First-principles data

PBEsol gives ordered FeGe0.25Si0.75 (space group R3) (biaxially strained by -1% in the (0001) plane) an energy relative to the unstrained structure of 3.478 meV atom⁻¹ and a mean in-plane stress σ∥ (positive = tensile) of -4.827 GPa. PBEsol gives HfNbSe4 (space group R-3m) (pressure: 6 GPa) a computed energy gap of 0.0 eV. GFN1-xTB (tight binding) predicts that AlAs6Ga5 (space group R3) (remark: without LO-TO splitting) has a maximum zone-center phonon frequency (no LO-TO splitting) of 315 cm-1. MACE-MPA-0 (machine-learned potential) predicts that Al4TiW (space group Amm2) (+2% [001] uniaxial strain, lateral dimensions fixed) has an energy relative to the unstrained structure of 3.996 meV atom⁻¹ and a σ (uniaxial, tension positive) of 4.123 GPa. PBE+D3(BJ) predicts that Se4SnTi (space group P3m1) (biaxially strained by -1% in the (0001) plane) has an energy relative to the unstrained structure of 2.164 meV atom⁻¹ and a mean in-plane stress σ∥ (positive = tensile) of -1.402 GPa. PBEsol gives ordered MgS0.5Se0.5 (space group R3m) a computed energy gap of 2.6 eV. SevenNet-0 (machine-learned potential) predicts that B-niobia (space group C2/c) (-1% [100] uniaxial strain) has an energy relative to the unstrained structure of 0.713 meV atom⁻¹ and a σ (uniaxial, tension positive) of -1.785 GPa. PBEsol predicts that CoNiPt2 (space group P3m1) (biaxially strained by +1.5% in the (0001) plane) has a cell volume per atom of 13 Å^3/atom.